According to r2SCAN meta-GGA, Mn3FeSn2F12 [C2] (remark: doubtful: the cell and its end members may not have kept one structure) has an E_mix (ref. Mn2SnF6 and Fe2SnF6, both P-31m) of -2.220 meV atom⁻¹.